DFT (r2SCAN) predicts that AgBiF4 (space group P4/mmm) (remark: without LO-TO splitting) has a top zone-centre optical mode of 373 cm-1.